PBEsol ΔSCF on r2SCAN geometries gives a defect pair of an interstitial hydrogen atom and an interstitial hydrogen atom in sphalerite-type CdTe (charge 0, atom: Cd with 4 Te at 2.83 to 2.84 Å, 5.4 Å from the defect) (remark: such values missed their lab check, which had only other elements) a Cd 3d BE shift vs. pristine crystal of -0.01 eV.